Calculated properties

formula	case	functional	remark	result
amorphous InGaO_x (In/Ga = 3/1)	In atom (with a share of the trapped electrons; neighbours O at 2.10, 2.16, 2.17, 2.23 and 2.36 Å; nearest metal In at 3.21 Å; 2.29 Å from the defect) at an O vacancy (charge 0; the missing O was bonded to 4 In; nearest metals In at 1.7 Å, In at 2.3 Å, In at 2.6 Å, In at 2.7 Å and Ga at 2.9 Å)	HSE06 ΔSCF on r2SCAN geometries	not checked against measurements; a learned potential made the glass; it may ionize in a larger cell	core-level In 3d binding-energy shift (relative to its element's mean in the defect-free film) -0.33 eV
H2/Si-terminated NiSi2(111) with an Ni precoverage of 13.0 nm⁻²	periodic surface cell of 1.15 square nanometres	RPBE//rev-vdW-DF2	the same calculation in rev-vdW-DF2 missed its lab check on clean surfaces; it binds differently on the clean surface	change in adsorption energy from the clean surface (positive if weaker) -0.32 eV
interstitial O near the interface of SiO2 on Si0.5Ge0.5(001) strained to Si	8.6 Å into the Si0.5Ge0.5 from interface 1, bonded to 2 Si at charge 0, Fermi level at the VBM of Si0.5Ge0.5, against O2 molecules	HISS	one site in one model; not converged with the cell's size; not checked against measurements	formation energy (charge 0) -3.10 eV
monoclinic Ga2O3	Mg substituting for Ga adjacent to Sn substituting for Ga (MgGa–SnGa), charge +1, spin 1/2, on the Ga site with 6 O at a mean 2.00 Å and the Ga site with 6 O at a mean 2.00 Å, about C1 symmetry, nucleus: O with 2 Ga at 1.92 to 2.09 Å and 1 Mg at 2.12 Å, with the most spin	r2SCAN on HSE06 geometries	-	quadrupole coupling eQVzz/h of ¹⁷O -10.9 MHz; net spin on the atom (in its Voronoi cell) 0.725 electrons
GeSe in the amorphous state	reaction Ge-Se + H2O → Ge-OH + H-Se of one molecule with one Ge-Se bond, single representative bond, d(Ge–Se) = 2.37 Å, ∠Ge–Se–Ge = 107°, attacked Ge bonded to 2 Se + 2 Ge, leaving Se to 2 Ge	r2SCAN+rVV10	a learned potential made the glass	zero-point correction to the reaction energy (from the free gas and the empty glass) 0.00 eV
the aqueous half-reaction [Cu(C9H6NO)(H2O)4]⁺ + e⁻ ⇌ [Cu(C9H6NO)(H2O)] + 3 H2O	ligand, in any protonation state: 8-hydroxyquinolinate	r2SCAN-D4/SMD//B3LYP-D4 with no outer waters and a literature proton hydration energy	the same calculation in ωB97M-V/SMD missed its lab check; the method's mean absolute error on like measurements is 0.26 V	standard reduction potential vs SHE -0.13 V
amorphous mixed oxide of indium, gallium and zinc in the atomic proportions 1:3:2	O atom (bonded to 2 Ga and 1 Zn; 2.91 Å from the defect) at an O vacancy holding two H (charge 0; as two H on metals; the missing O was bonded to 1 Ga and 3 Zn; nearest metals Zn at 1.7 Å, Zn at 2.0 Å, Ga at 2.3 Å, Zn at 2.9 Å and Ga at 3.2 Å)	r²SCAN	such values missed their lab check; a learned potential made the glass; the sign means little, as η is near 1	quadrupole coupling C_Q of ¹⁷O -4.28 MHz; field-gradient asymmetry η 0.96
As_Ga centre near the interface of HfO2-capped GaAs(110)	7.1 Å from interface 2 on the GaAs side, lower GaAs (110) abutting HfO2, 4×As coordination	HSE06	one site in one model; one charge is only metastable; this method missed its lab check	transition level above valence band of GaAs (0/-1) 1.56 eV; transition level below conduction band of GaAs (0/-1) -0.31 eV; transition level above valence band of amorphous HfO2 (0/-1) 4.75 eV; transition level below conduction band of amorphous HfO2 (0/-1) 0.80 eV; transition level above valence band of GaAs (0/-2) 1.45 eV; transition level below conduction band of GaAs (0/-2) -0.21 eV
W-substituted R3m InGaZnO4 (Ga-site fraction 4%, dopant density 4.9×10²⁰ cm⁻³)	Ga and Zn on distinct layers, neutral supercell dopants, host r2SCAN lattice constants, 3m site symmetry, SOC neglected	r²SCAN	not checked against measurements; another form is close in energy, and other methods may prefer it	mean energy of the lowest majority-spin W d level in the conduction band (above the valence band edge) 2.34 eV; bottom of the lowest majority-spin W d level in the conduction band (above the valence band edge) 2.33 eV; top of the lowest majority-spin W d level in the conduction band (above the valence band edge) 2.34 eV; filling of the lowest majority-spin W d level in the conduction band 100 %; share on W of the lowest majority-spin W d level in the conduction band 71 %
H_i in a-In-Ga-Zn-O (In:Ga:Zn = 2:1:1)	-	HSE06	a learned potential made the glass; the activation energy is too high, to judge by measurements	standard deviation over samples of the long-range migration barrier from the deepest site (charge +1) 0.18 eV
aqueous SiH(SiH3)2-H + H2O reaction (Si-H cleavage, Si cluster model)	associative route in pure H₂O, 6 explicit waters in addition to the reactants	ωB97M-V/C-PCM//B3LYP-D4	this method missed its lab check	Gibbs energy barrier at 25 °C (largest rise from the reactants or any minimum reached first) 121.0 kJ/mol; log10 of the Eyring rate per bond in s⁻¹ (25 °C, in pure water) -8.4
Ir(100) with adsorbed MeCpH	MeCpH: 1-methylcyclopentadiene	optB88-vdW//rev-vdW-DF2	the same calculation in rev-vdW-DF2 missed its lab check on binding energies	harmonic free energy of adsorption at 10 Pa (200 °C) -1.49 eV; harmonic free energy of adsorption at 10 Pa (300 °C) -1.18 eV; harmonic free energy of adsorption at 10 Pa (400 °C) -0.88 eV
Mg-doped t-ZrO2 (P42/nmc) with 3.12% cation substitution, 1.56% charge-compensating and 3.12% uncompensated O vacancies per O site	zero external stress, random alloy modelled by one Zr31MgO61 SQS	PBEsol	not checked against measurements	mean optical permittivity 6.13
stepped silicon (001)-(2×1) surface, nonrebonded SB edge structure, all other surface sites capped by H	reaction BH2* + H* → BH* + H2(g) (elimination from an adsorbed fragment; the group's H leaves with the other site's H) at two neighbouring atoms of a step's edge (Si-BH2 and Si-H), 4.73 nm² simulation cell	rev-vdW-DF2//r2SCAN+rVV10	not checked against measurements; a spin crossing wasn't calculated	activation barrier 2.39 eV
Zr on Si's site near the interface of orthorhombic Hf0.5Zr0.5O2(100) on amorphous SiO2	1.1 Å into the amorphous SiO2 from interface 1, at a site bonded to 4 O	r²SCAN	one site in one model; involves a charge at which the stack's own anions bond to each other; the same calculation in HSE06 missed its lab check	effective correlation energy U (charge +1) -0.74 eV
Ga vacancy with added H near the interface of amorphous SiO2 on β-Ga2O3(-201)	distance into β-Ga2O3 from interface 1: 2.5 Å	HSE06	one site in one model; not checked against measurements	binding energy (positive if bound) relative to interstitial H 5.2 Å into the β-Ga2O3 (Fermi level at the CBM of β-Ga2O3) 1.95 eV